[HSE06 with spin-orbit coupling] NiTeZn in F-43m: narrowing of HSE06's band gap by spin-orbit coupling = 0.00 eV